First-principles data

Crystal	Symmetry	Case	Theory	Remark	γ_surf [J m⁻²]
(001)-oriented AlGa2Nb surface	#119	-	r2SCAN	-	1.8
(110)-oriented Bi7Ag8TlCs16Cl48 surface	#225	-	r2SCAN	may be polar	0.2
Cr2GeC MAX phase	P63/mmc	(0001) surface	PBEsol	-	2.0
Pd6B	C2/c	(101) surface	r²SCAN+rVV10	-	2.0
Fe3Ni4Al8	Pm-3m	(110) surface	r2SCAN	-	1.9
(001)-oriented chalcopyrite-ordered In0.5Ga0.5As surface	-	-	r2SCAN	-	0.8
(021)-oriented Na7O6P surface	#8	-	PBEsol	-	0.5
(0001)-oriented Al2CuTh2Si3 surface	#156	-	r2SCAN	-	0.9
(2-1-12)-oriented BiGeSbO6 surface	#149	-	r2SCAN	-	1.0
(110)-oriented MgSr2TeO6 surface	#12	-	r2SCAN	-	1.4
(001)-oriented BiAgK4Se surface	#74	-	r²SCAN+rVV10	-	0.4
(110)-oriented ordered CaHf0.25Ti0.75O3 surface	#14	-	r2SCAN	-	1.3
(001)-oriented Ba2C20F3 surface	#47	-	r2SCAN	-	2.6
(0001)-oriented Rh3Ta4 surface	#191	-	r2SCAN	-	2.5
(1-10)-oriented Th3La5Ge6 surface	#1	-	r2SCAN	-	1.1
realgar (As4S4)	-	(001) face	r²SCAN+rVV10	perhaps lowered by a distortion	0.2